r2SCAN meta-GGA run on rhombohedral Ni1 Pd3 Sr2 (space group R-3m) finished: rigidity modulus = 34 GPa, E = 90 GPa
r2SCAN meta-GGA run on hexagonal B4 C3 Ti3 W2 (space group P-6m2) finished: crystal density = 8.65 g/cm3, energy relative to competing phases = 100 meV atom⁻¹, cohesion energy = 7.16 eV per atom, total DOS at the Fermi energy = 0.25 per eV per atom
r2SCAN meta-GGA run on trigonal magnesium imide (space group P-3m1), no spin finished: calculated Eg^dir = 2.41 eV
r2SCAN meta-GGA run on rhombohedral Mn4 Ti5 (space group R-3) finished: net spin moment = 0.32 μ_B/atom
G₀W₀@r2SCAN run on CsScS2 (space group C2/c) finished: smallest direct quasiparticle gap from G0W0 on top of r2SCAN = 4.94 eV, difference between the direct and fundamental band gaps (G0W0 from r2SCAN) = 0.21 eV
DD-RSH-CAM run on beta-berlinite (aluminum phosphate) finished: calculated DD-RSH-CAM minimum direct gap minus fundamental gap = 0.01 eV
r2SCAN meta-GGA run on VMn4FeC2 (space group P-1) finished: heat of formation = -0.01 eV per atom
r2SCAN meta-GGA run on monoclinic Ca3 O2 (space group P21/m) finished: net spin moment = 0.00 μ_B/atom
r2SCAN meta-GGA run on orthorhombic Al2 O6 Ru1 (space group Pbcn) finished: crystal density = 4.95 g/cm3, energy relative to competing phases = 59 meV atom⁻¹, cohesion energy = 5.58 eV per atom, total DOS at the Fermi energy = 0.20 per eV per atom
r2SCAN+rVV10 run on orthorhombic Ge3 Se4 (space group P212121) finished: average volume per atom = 25.9 Å³ per atom
r2SCAN+U run on monoclinic O5 Ti2 Zn2 (space group Cm) (remark: the magnetic order is undecided) finished: net spin moment = 0.00 μ_B/atom
r2SCAN+rVV10 run on monoclinic As2 Nb3 Rh2 (space group C2/m) finished: heat of formation = -0.62 eV per atom